Calculated properties

formula, space group, system, method, remark, formation energy E_f [eV]
In3Al3As4Sb2, "Cm, monoclinic", "neutral vacancy on the As sublattice (site 4 of 4), 36-atom cell, from the pure elements", r2SCAN, doubtful, 2.87
CaLaCuTe3, "Cmcm, orthorhombic", "neutral Cu antisite on the Te site (6-fold site), 36-atom cell, from the pure elements", r2SCAN, -, 4.10
Sc2CS, "R-3m, rhombohedral", "neutral vacancy on the C sublattice, 28-atom cell, from the pure elements", HSE06, doubtful: it includes the strain energy of another functional's geometry, 1.38
ordered WS0.5Te1.5, "Pmn21, orthorhombic", "neutral vacancy on the W sublattice (next to 3 S and 3 Te), 24-atom cell, from the pure elements", HSE06, doubtful: it includes the strain energy of another functional's geometry, 3.85